formula; symmetry; system; method; remark; result; observed
rutile O₂Sn; -; uniaxial strain ε = -3% along [001]; HSE; -; calculated band gap 3.1 eV; unstrained O2Sn (P42/mnm): band gap 3.6 eV (bulk)
Cd3Zn2Se2Te3; Imm2; -; rev-vdW-DF2; doubtful: it includes the strain energy of another functional's geometry; formation energy -0.5 eV/atom; -
ordered Ba₀.₅Sr₀.₅ZnSi₀.₅Ge₀.₅; P3m1; -; r²SCAN; -; formation energy -0.6 eV/atom; -
CCdN₂; R-3m; (0001) biaxial strain, ε_∥ = +1%, ε_⊥ = 0; evGW0@r²SCAN; -; calculated smallest direct gap 4.019 eV; -
CsBr3; R-3m; -; HSE; -; volume 40 Å³/atom; -
ScAlN2; I41/amd; -; GGA-PBEsol; doubtful; "mean electronic relative permittivity 8.049; long-wavelength refractive index (mean over directions) 2.837"; -
Cl₅Cs₂MoO; I4mm; -; r²SCAN; -; volume 30 Å³/atom; -
AgPd₃Ti₂; P4mm; -; GGA-PBEsol; -; "density of states within about 0.2 eV of the Fermi level 0.445 states/eV per atom; Drude plasma energy (mean over directions) 3.731 eV; Drude plasma energy (in the basal plane) 4.124 eV; Drude plasma energy (along c) 2.782 eV; resistivity times mean free path, ρλ (mean over directions) 17.38 10⁻¹⁶ Ω m²; resistivity times mean free path, ρλ (in the basal plane) 14.03 10⁻¹⁶ Ω m²"; -
ordered Hg₀.₇₅Mg₀.₂₅Se; R3m; -; GGA-PBEsol; -; "elastic constant C44 12.24 GPa; Poisson's ratio (Hill average) 0.371; longitudinal speed of sound in a polycrystal 3.149 km/s; transverse speed of sound in a polycrystal 1.427 km/s; elastic Debye temperature 157.4 K"; -
Ga₂La₃; I4/mmm; (001) biaxial strain, ε_∥ = +3%, ε_⊥ = 0; r²SCAN; without LO-TO splitting; highest zone-center phonon frequency 113 cm-1; -
Mg₂O₄Si; Cmc2₁; (001) biaxial strain, ε_∥ = +2.4%, ε_⊥ = 0; HSE; -; calculated band gap 6.2 eV; unstrained Mg2O4Si (forsterite, Pnma): band gap 8.8 eV
N₂NbV; P3m1; -; r²SCAN; -; phonon-limited resistivity at 300 K 87 μΩ cm; -
Cl₆HgPt; C2/m; -; r²SCAN+D3(BJ); without LO-TO splitting; highest zone-center phonon frequency 337 cm-1; -
PtTa₂V; P4/mmm; -; GGA-PBEsol; -; bulk modulus 235 GPa; -
CuMgPtTi; F-43m; -; PET-OMat-S (machine-learned potential); -; lowest optical phonon at the zone centre (negative if imaginary) 88.45 cm⁻¹; -
CaZn2; Fd-3m; -; r²SCAN; -; phonon-limited resistivity at 300 K 17 μΩ cm; -
AsN₂STi₄; P-6m2; -; optB88-vdW; -; formation energy -1.6 eV/atom; -
Au₃La₄Zn; P4/mmm; at 8 GPa; r²SCAN+SOC; -; volume 24 Å³/atom; -
LuScCCl2; P2/m; -; MS-PBEl; doubtful: it includes the strain energy of another functional's geometry; energy of mixing from Lu2CCl2 and Sc2CCl2 in the R-3m structure 5.571 meV/atom; -
ordered ZnSn₀.₅Ge₀.₅N₂; I-4; uniaxial strain ε = -0.5% along [001]; mBJ; -; calculated band gap 1.9 eV; -
Cl₃GeH₄N; R3; -; HSE06+D3; -; "lattice constant a 7.111 Å; lattice constant c 11.28 Å; density 1.988 g/cm³; mean distance to the nearest neighbour 1.587 Å; shortest distance from Ge to its first shell of neighbours 2.352 Å; longest distance from Ge to its first shell of neighbours 2.352 Å"; -
Ba₄Zn; I4/m; -; HSE; -; lowest optical phonon at the zone centre (negative if imaginary) 41.27 cm⁻¹; -
Al₄AsIn₂P₅; P3m1; -; DD-RSH-CAM; -; calculated band gap 2.1 eV; -
NbO₈P₂Sr; C2/m; -; r²SCAN; -; "density 3.765 g/cm³; mean distance to the nearest neighbour 1.655 Å; lattice constant a 8.222 Å; lattice constant b 5.319 Å; lattice constant c 7.488 Å; β of the conventional cell 93.66 °"; -